Computed values

| Crystal | Space group | Case | Theory | Remark | Result | experiment |
|---|---|---|---|---|---|---|
| Ag₄F₃ | P3̄m1 | - | r²SCAN+rVV10 | - | mean atomic volume 14.0 Å³ per atom | - |
| Al₄As₄MgTe | Cmc2₁ | - | HSE06 | - | theoretical energy band gap 2.10 eV | - |
| layered perovskite Nb₂O₇Sr₂ | Cmc2₁ | - | r2SCAN | - | rigidity modulus 61 GPa; modulus of elasticity in tension 155 GPa | - |
| Ca₅La₂O₂₄Ti₈(101̄) | Pm | - | r2SCAN | - | surface energy 1.18 J/m2 | - |
| Ni₂TaTe₂(010) | Pnma | - | RPBE | - | energy of hydrogen adsorption with the revised Perdew–Burke–Ernzerhof (RPBE) functional -0.41 eV; energy of sulfur adsorption with the revised Perdew–Burke–Ernzerhof (RPBE) functional -1.50 eV; RPBE adsorption energy difference E_ads(H) − E_ads(S) 1.09 eV | - |
| Ba₂IrNbO₆ | Fm3̄m | - | r2SCAN | - | crystallographic density Dx 8.16 g/cm^3; E_hull (compound itself excluded from the hull) 10 meV atom⁻¹; cohesive energy per atom 6.08 eV atom⁻¹ | - |
| monoclinic MnS₄Sb₂ | - | - | r²SCAN+rVV10 | - | theoretical energy band gap 1.16 eV | MnS4Sb2 (phase not stated): band gap 1.0 eV (600 to 750 K, thermal gap, electrical conductivity) |
| BBiCa₃O₃ | P6₃/mmc | elements: metals | r2SCAN | another defect is cheaper | minimum site-exchange energy of two unlike atoms 5.29 eV | - |
| CuMg2AlTe4 | I-4 | Ni on Cu's site | r²SCAN+rVV10, against HSE06's band edges | - | donor ionization energy 1.89 eV; acceptor CTL w.r.t. VBM 1.94 eV; energy separation between the deepest defect level and the nearest band edge 0.68 eV; E_peak of the acceptor emission 1.73 eV; classical capture barrier 4.74 eV | - |
| β-GaS | - | - | rev-vdW-DF2 | - | crystallographic density Dx 3.85 g/cm^3; E_hull (compound itself excluded from the hull) -91 meV atom⁻¹ | density 3.86 g/cm³ (298 K) |
| Ni₈Sc₆Zn₁₅ | Fm3̄m | - | r2SCAN | - | mean atomic volume 14.4 Å³ per atom | - |
| In₂Mo₃O₁₂ | R3̄c | - | r²SCAN+rVV10, averaged at 300 K | - | average hole effective mass 8.39 m₀ | - |
| CsTa9GaTe4 | P4/mmm | - | r2SCAN | - | net magnetic moment μ 0.00 μB/atom | - |
| Lu3Ti2Pt3 | P63/mcm | - | r2SCAN | - | net magnetic moment μ 0.33 μB/atom | - |
| Ge₂W | I4/mmm | - | r2SCAN | - | rigidity modulus 156 GPa; modulus of elasticity in tension 368 GPa | - |
| Al₂BaSe₄ | Cccm | - | derived from HSE06, and from the study of self-trapping (r²SCAN+rVV10, with the carrier's self-interaction removed), with any spin-orbit correction | - | theoretical conduction band minimum relative to the small hole polaron level, with any spin-orbit correction to Eg 3.42 eV | - |
| Re3Ir | P63/mmc | (10-13) surface | r2SCAN | - | surface energy 3.49 J/m2 | - |
| As₆Bi₁₇GdSTe₁₇ | P1 | - | r²SCAN+rVV10 | - | theoretical energy band gap 0.50 eV | - |
| CuO₂Pd | Pmmm | - | r2SCAN | - | incompressibility 173 GPa | - |
| Mn2CrSbO6 | R3 | - | r²SCAN+U | - | ΔHf -2.03 eV atom⁻¹ | - |
| Y4C7 | P21/c | - | r2SCAN | - | mean atomic volume 14.5 Å³ per atom | - |
| B₂C₂Mg(100) | Pbcn | - | PBEsol | - | surface energy 1.46 J/m2 | - |
| YAlBr6 | P-1 | - | r2SCAN | - | mean atomic volume 40.7 Å³ per atom | - |
| RbScTe₂ | P6₃/mmc | - | HSE06 | - | theoretical direct band gap 2.31 eV; theoretical SOC-corrected band gap 1.32 eV | - |
| AlCMo₂ MAX phase | - | - | r2SCAN | - | crystallographic density Dx 7.26 g/cm^3; E_hull (compound itself excluded from the hull) 65 meV atom⁻¹; cohesive energy per atom 5.79 eV atom⁻¹; density of states at the Fermi energy 0.43 per eV per atom | - |
| Fe₂O₉Ti₃ | C2/c | - | r2SCAN | - | incompressibility 213 GPa | - |
| ZnBeTe2 | Pmc21 | - | r2SCAN | - | ΔHf -0.50 eV atom⁻¹ | - |
| Bi₂Ca₂O₇ | Imma | - | r2SCAN | - | theoretical direct band gap 1.11 eV | - |
| Cs2CuAu2 | Cmce | - | r²SCAN+rVV10 | - | ΔHf -0.10 eV atom⁻¹ | - |
| Ag4Cd2Al3 | R3m | - | r2SCAN | - | net magnetic moment μ 0.00 μB/atom | - |
| Rh4CuZn5 | P4/m | - | r2SCAN | - | ΔHf -0.42 eV atom⁻¹ | - |
| wulfenite (MoO₄Pb) | I4₁/a | - | r2SCAN | - | rigidity modulus 26 GPa; modulus of elasticity in tension 70 GPa | shear modulus 25 GPa (wulfenite, single crystal, 298 K, isotropic average), Young's modulus 66 GPa |